Compound & System & Theory & Remark & ¹⁷O quadrupole coupling constant (C_Q) [MHz] & EFG asymmetry parameter η \\
\hline
amorphous InGaZnO4 & O atom (bonded to 2 In, 1 Ga and 1 Zn; 3.43 Å from the defect) at an O vacancy holding one H (charge -1; as H on metal; the missing O was bonded to 1 In, 1 Ga and 1 Zn; nearest metals Ga at 1.4 Å, In at 1.7 Å, Zn at 2.2 Å, Zn at 3.3 Å and In at 3.5 Å) & r2SCAN & such values missed their lab check; a learned potential made the glass; metals trap two of the electrons, and in HSE06 such forms are almost never as stable as charge +1 & 3.68 & 0.33 \\